Q: What does LAK give for Al at Hf's lattice site in an m-HfO2(010) stack between TiN(001) electrodes (3.3 angstrom from the electrode's outer atomic plane at interface no. 1, inside monoclinic HfO2, bonding partners 7 O, 9.4×10¹³ per square centimetre) (remark: one site in one model; only its sign was checked against measurements)?
A: The shift of the electron barrier (positive if the effective work function rises) is 0.08 eV.